We ran G0W0 with the Bethe-Salpeter equation (from r2SCAN) on Ca2GeO4 (dicalcium germanate) (Pnma, No. 62) and found that its G0W0-BSE energy of the first direct exciton is 5.92 eV and its computed binding energy of the exciton associated with the optical gap is 0.72 eV.
We ran G0W0 with the Bethe-Salpeter equation (from r2SCAN) on Ba2O7Si2Zn (C2/c, No. 15) and found that its G0W0-BSE energy of the first direct exciton is 6.46 eV and its computed binding energy of the exciton associated with the optical gap is 0.71 eV.
When C6H7O2N3 (P212121, No. 19) is calculated with G0W0 with the Bethe-Salpeter equation (from r2SCAN), the G0W0-BSE energy of the first direct exciton is 2.52 eV, the computed binding energy of the exciton associated with the optical gap is 0.93 eV and the lowest singlet exciton binding energy based on G0W0 quasiparticle energies is 0.93 eV.
We ran G0W0 with the Bethe-Salpeter equation (from r2SCAN) on Ba3O6Sn2Sr (P-3m1, No. 164) and found that its G0W0-BSE energy of the first direct exciton is 3.36 eV and its computed binding energy of the exciton associated with the optical gap is 0.52 eV.
When MgB2O4 (magnesium metaborate) (I-4, No. 82) is calculated with G0W0 with the Bethe-Salpeter equation (from r2SCAN), the G0W0-BSE energy of the first direct exciton is 9.81 eV and the computed binding energy of the exciton associated with the optical gap is 0.66 eV.
When O8Sc2WZr (I-4, No. 82) is calculated with G0W0 with the Bethe-Salpeter equation (from r2SCAN), the G0W0-BSE energy of the first direct exciton is 4.05 eV and the computed binding energy of the exciton associated with the optical gap is 0.72 eV.
When MoO6Y2 (I-42m, No. 121) is calculated with G0W0 with the Bethe-Salpeter equation (from r2SCAN), the G0W0-BSE energy of the first direct exciton is 4.44 eV and the computed binding energy of the exciton associated with the optical gap is 1.63 eV.
We ran G0W0 with the Bethe-Salpeter equation (from r2SCAN) on Hf3O8Zr (P1, No. 1) and found that its G0W0-BSE energy of the first direct exciton is 5.76 eV and its computed binding energy of the exciton associated with the optical gap is 0.76 eV.
When wolframite indium orthotantalate is calculated with G0W0 with the Bethe-Salpeter equation (from r2SCAN), the G0W0-BSE energy of the first direct exciton is 5.30 eV and the computed binding energy of the exciton associated with the optical gap is 0.65 eV.
When CdI2-type nickel(IV) oxide is calculated with G0W0 with the Bethe-Salpeter equation (from r2SCAN), the G0W0-BSE energy of the first direct exciton is 1.90 eV and the computed binding energy of the exciton associated with the optical gap is 0.22 eV.
We ran G0W0 with the Bethe-Salpeter equation (from r2SCAN) on AlTaO4 (C2/m) and found that its G0W0-BSE energy of the first direct exciton is 5.71 eV and its computed binding energy of the exciton associated with the optical gap is 1.35 eV.
When LiSe2Sn (Cm, No. 8) is calculated with G0W0 with the Wannier-Mott model (from r2SCAN) (remark: with the binding by the Wannier-Mott model), the G0W0-BSE energy of the first direct exciton is 2.50 eV.
When Ba3AlS4Cl (Pnma) is calculated with G0W0 with the Bethe-Salpeter equation (from r2SCAN), the G0W0-BSE energy of the first direct exciton is 4.73 eV and the computed binding energy of the exciton associated with the optical gap is 0.44 eV.
When alpha-GaPO4 (P3121) is calculated with G0W0 with the Bethe-Salpeter equation (from r2SCAN), the G0W0-BSE energy of the first direct exciton is 7.46 eV and the computed binding energy of the exciton associated with the optical gap is 0.99 eV.
We ran G0W0 with the Wannier-Mott model (from r2SCAN) on alpha-stannous sulfide (Pnma, No. 62) (remark: with the binding by the Wannier-Mott model) and found that its G0W0-BSE energy of the first direct exciton is 1.61 eV.
When NbO4Ta (I41, No. 80) is calculated with G0W0 with the Bethe-Salpeter equation (from r2SCAN), the G0W0-BSE energy of the first direct exciton is 1.03 eV and the computed binding energy of the exciton associated with the optical gap is 0.13 eV.
When α-LiAlO2 (R-3m) is calculated with G0W0 with the Bethe-Salpeter equation (from r2SCAN), the G0W0-BSE energy of the first direct exciton is 9.45 eV and the computed binding energy of the exciton associated with the optical gap is 0.76 eV.